Calculated properties

vacancy-ordered double perovskite Rb2SnCl6 (Fm-3m) by G₀W₀@r2SCAN, before the exciton -> theoretical fundamental gap from G0W0 without electron–hole interaction 5.52 eV